DFT results

When an I atom (bonded to H, and to Ir of the surface) of intact adsorbed HI on bare Ir(111) slab (at a coverage of 0.98/nm²) is calculated with r2SCAN+rVV10 (remark: at best metastable, as a reacted form is lower), the I–H bond length is 1.64 Å, the length of the I-Ir bond to the substrate is 2.66 Å and the height z (z = 0 at the top heavy atom of the adsorbate-free surface) is 2.7 Å.